With r2SCAN, we obtain for WMo intermetallic (space group C2/m) a volume of 16 Å³ per atom.